Crystal; Space group; System; Functional; Result; lab value
Ti2YO5; Pmn21; -; r²SCAN+U; "density 4.30 g/cm³; energy above competing phases 71 meV/atom"; -
ZnLiCs3Se2I2; I-4m2; -; r2SCAN; "density 4.61 g/cm³; energy above competing phases 19 meV/atom; cohesive energy 2.89 eV/atom"; -
Al3MgGeN5; C2221; -; r2SCAN; "density 3.78 g/cm³; energy above competing phases 44 meV/atom; cohesive energy 5.26 eV/atom"; -
ZnNiSi; P4/nmm; -; r2SCAN; "density 6.13 g/cm³; energy above competing phases 106 meV/atom; cohesive energy 3.84 eV/atom; states at Fermi level 0.38 per eV per atom"; -
HfTaTe; P4/nmm; no spin; r²SCAN+rVV10; "density 11.78 g/cm³; cohesive energy 6.36 eV/atom; states at Fermi level 0.569 per eV per atom"; -
MgS; P42/mnm; -; r2SCAN; "density 1.98 g/cm³; energy above competing phases 51 meV/atom; cohesive energy 3.96 eV/atom"; "MgS (Fm-3m): cohesive energy = 185 kcal/mol (298 K); MgS (cubic, Fm-3m): density = 2.68 g/cm³ (298 K)"
Lu3GdO6; Pm; -; r2SCAN; "density 9.74 g/cm³; energy above competing phases 34 meV/atom; cohesive energy 7.20 eV/atom"; -
RuLaBa3O6; R-3c; -; r2SCAN; "density 6.70 g/cm³; energy above competing phases 16 meV/atom; cohesive energy 5.71 eV/atom"; -
Y2TeS2; Immm; -; r2SCAN; "density 4.05 g/cm³; energy above competing phases 0 meV/atom; cohesive energy 5.45 eV/atom"; -
layered LiCoO2; R-3m; -; r²SCAN+U; "density 5.10 g/cm³; energy above competing phases -58 meV/atom"; density = 5.05 g/cm³ (layered rhombohedral)
Rb6Er8O18; P-1; -; r²SCAN0; "density 6.51 g/cm³; energy above competing phases 92 meV/atom"; -
TaZrB4; P6/mmm; -; r2SCAN; "density 9.05 g/cm³; energy above competing phases 13 meV/atom; cohesive energy 7.29 eV/atom; states at Fermi level 0.21 per eV per atom"; -